First-principles data

W$_{3}$Ta (R-3m) (on the lattice of W3Fe) was studied in r2SCAN meta-GGA, where its calculated VBM–CBM gap equals 0.00 eV.
Within DD-RSH-CAM, PN$_{2}$F$_{5}$ (P1) is found to have a calculated VBM–CBM gap of 15.58 eV.